Simulation summary

We ran HISS on a P atom occupying an Al lattice site in aluminum nitride (AlN) (net spin 0 μB at charge +2 and 1 μB at charge +1) (remark: one charge is never the lowest (negative U)) and found that its mass-weighted lattice relaxation ΔQ between the +2 and +1 charge states is 1.92 amu^½ Å and its maximum ionic displacement between the +2 and +1 charge states is 0.25 Å.